Simulation summary

La2NiCu3Ga4 (P-4m2, tetragonal) by r²SCAN → electrons per atom (filled shells, La 5d) 2.2, band centre from the Fermi level (filled shells, La 5d) -2.42 eV, electrons per atom (filled shells, La 4f) 0.2, band centre from the Fermi level (filled shells, La 4f) -1.71 eV, electrons per atom (filled shells, Ni 3d) 8.9, band centre from the Fermi level (filled shells, Ni 3d) -1.70 eV
FeCo4 (I4/mmm, tetragonal) by r²SCAN → electrons per atom (filled shells, Fe 3d) 6.7, band centre from the Fermi level (filled shells, Fe 3d) -3.35 eV, electrons per atom (filled shells, Co 3d) 7.7, band centre from the Fermi level (filled shells, Co 3d) -3.19 eV
NaScSn2F8 (P-1, triclinic) by r2SCAN+rVV10 → electrons per atom (filled shells, Sc 3d) 1.0, band centre from the valence band top (filled shells, Sc 3d) -4.32 eV, electrons per atom (filled shells, Sn 5s) 1.7, band centre from the valence band top (filled shells, Sn 5s) -2.97 eV, electrons per atom (filled shells, Sn 5p) 0.9, band centre from the valence band top (filled shells, Sn 5p) -3.29 eV
GaPSe4 (C2/c, monoclinic) by r2SCAN+rVV10 → electrons per atom (filled shells, Ga 4s) 1.0, band centre from the valence band top (filled shells, Ga 4s) -6.90 eV, electrons per atom (filled shells, Ga 4p) 1.7, electrons per atom (filled shells, P 3p) 2.9, electrons per atom (filled shells, Se 4p) 4.3, band centre from the valence band top (filled shells, Se 4p) -2.27 eV
Sc2PuCl6 (C2/m) by r2SCAN+rVV10 → electrons per atom (filled shells, Sc 3d) 1.6, band centre from the valence band top (filled shells, Sc 3d) -3.41 eV, electrons per atom (filled shells, Pu 6d) 1.8, band centre from the valence band top (filled shells, Pu 6d) -3.80 eV, electrons per atom (filled shells, Pu 5f) 5.5, band centre from the valence band top (filled shells, Pu 5f) -0.97 eV
Fr2ZrTe3 (Cmcm) by r2SCAN+rVV10 → electrons per atom (filled shells, Zr 4d) 2.8, electrons per atom (filled shells, Te 5s) 1.8, band centre from the valence band top (filled shells, Te 5s) -10.28 eV, electrons per atom (filled shells, Te 5p) 4.8, band centre from the valence band top (filled shells, Te 5p) -1.70 eV
Hf2BSb (P63/mmc) by r²SCAN → electrons per atom (filled shells, Sb 5p) 3.5, band centre from the Fermi level (filled shells, Sb 5p) -3.26 eV
La4Ir3Ga16 (P4/mmm, tetragonal) by r²SCAN → electrons per atom (filled shells, Ga 4s) 1.1, band centre from the Fermi level (filled shells, Ga 4s) -6.27 eV, electrons per atom (filled shells, Ga 4p) 2.0, band centre from the Fermi level (filled shells, Ga 4p) -3.28 eV
La6Fe9Al4As (I4/mcm, tetragonal) by r²SCAN → electrons per atom (filled shells, La 5d) 2.3, band centre from the Fermi level (filled shells, La 5d) -1.65 eV, electrons per atom (filled shells, La 4f) 0.1, band centre from the Fermi level (filled shells, La 4f) -1.26 eV, electrons per atom (filled shells, Fe 3d) 6.7, band centre from the Fermi level (filled shells, Fe 3d) -2.61 eV
YbP5O14 (C2/c, monoclinic) by r²SCAN → electrons per atom (filled shells, Yb 5d) 1.1, band centre from the valence band top (filled shells, Yb 5d) -3.86 eV, electrons per atom (filled shells, Yb 4f) 13, band centre from the valence band top (filled shells, Yb 4f) -1.11 eV, electrons per atom (filled shells, P 3p) 1.1, band centre from the valence band top (filled shells, P 3p) -6.08 eV
Zr2TaFe (P4mm, tetragonal) by r²SCAN → electrons per atom (filled shells, Zr 4d) 3.2, band centre from the Fermi level (filled shells, Zr 4d) -1.51 eV, electrons per atom (filled shells, Ta 5d) 4.0, band centre from the Fermi level (filled shells, Ta 5d) -2.17 eV, electrons per atom (filled shells, Fe 3d) 6.8, band centre from the Fermi level (filled shells, Fe 3d) -1.98 eV
iron thiogallate (I-4, tetragonal) by r²SCAN → electrons per atom (filled shells, Fe 3d) 6.3, band centre from the valence band top (filled shells, Fe 3d) -3.17 eV, electrons per atom (filled shells, Ga 4s) 1.0, band centre from the valence band top (filled shells, Ga 4s) -8.59 eV, electrons per atom (filled shells, Ga 4p) 1.7, electrons per atom (filled shells, S 3p) 4.7
Ni2MnGa (C2/m) by r²SCAN → electrons per atom (filled shells, Ni 3d) 8.9, band centre from the Fermi level (filled shells, Ni 3d) -2.33 eV, electrons per atom (filled shells, Mn 3d) 5.6, band centre from the Fermi level (filled shells, Mn 3d) -2.91 eV, electrons per atom (filled shells, Ga 4s) 1.3, band centre from the Fermi level (filled shells, Ga 4s) -7.76 eV
MnAu3 (P63/mmc) by r²SCAN → electrons per atom (filled shells, Mn 3d) 5.4, band centre from the Fermi level (filled shells, Mn 3d) -3.66 eV, electrons per atom (filled shells, Au 5d) 9.7, band centre from the Fermi level (filled shells, Au 5d) -4.70 eV
YIn7 (Fm-3m, cubic) by r²SCAN → electrons per atom (filled shells, Y 4d) 2.3, band centre from the Fermi level (filled shells, Y 4d) -2.14 eV, electrons per atom (filled shells, In 5s) 1.2, band centre from the Fermi level (filled shells, In 5s) -4.82 eV, electrons per atom (filled shells, In 5p) 1.8, band centre from the Fermi level (filled shells, In 5p) -3.41 eV
C11H11BrN2O2 (P2_1, monoclinic) by r2SCAN+rVV10 → electrons per atom (filled shells, C 2p) 2.8, band centre from the valence band top (filled shells, C 2p) -5.26 eV, electrons per atom (filled shells, H 1s) 0.6, band centre from the valence band top (filled shells, H 1s) -6.12 eV, electrons per atom (filled shells, O 2p) 4.4, band centre from the valence band top (filled shells, O 2p) -4.16 eV